First-principles data

| Formula | Symmetry | Functional | Remark | ΔE_mix vs. R3m GaAlSb2 and R3m GaAlAs2 [meV/atom] |
|---|---|---|---|---|
| GaAlSbAs | Pm | DFT-PBE | doubtful: it includes the strain energy of another functional's geometry | 30.45 |
| ordered Ga0.5Al0.5Sb0.25As0.75 | R3m, No. 160 | DFT (LDA) | doubtful: it includes the strain energy of another functional's geometry | 26.44 |